Simulation summary

r2SCAN run on Bi2MnHf4 (space group No. 140) finished: Hf spin moment magnitude (with SOC) = 0.16 Bohr magnetons, Mn spin moment magnitude (with SOC) = 2.09 Bohr magnetons
r2SCAN+U run on Ca2FePtO6 (space group P21/c) finished: Fe spin moment magnitude (with SOC) = 3.90 Bohr magnetons, Pt spin moment magnitude (with SOC) = 0.02 Bohr magnetons
r2SCAN+rVV10 run on V2HgTe4 (space group No. 12) finished: V spin moment magnitude (with SOC) = 1.95 Bohr magnetons
r2SCAN run on PuThO4 (space group No. 166) finished: Pu spin moment magnitude (with SOC) = 3.51 Bohr magnetons, net spin magnetisation including spin-orbit coupling = 3.86 μB per formula unit
r2SCAN+U run on NpTl2O4 (space group No. 139) finished: Np spin moment magnitude (with SOC) = 0.87 Bohr magnetons
r2SCAN run on Ru4CeSb12 (space group No. 204) finished: Ce spin moment magnitude (with SOC) = 1.02 Bohr magnetons
r2SCAN+rVV10 run on UNa3Ge2Te6 (space group No. 12) finished: U spin moment magnitude (with SOC) = 1.51 Bohr magnetons
r2SCAN+U run on Np2BiRb3O9 (space group No. 164) finished: Np spin moment magnitude (with SOC) = 1.03 Bohr magnetons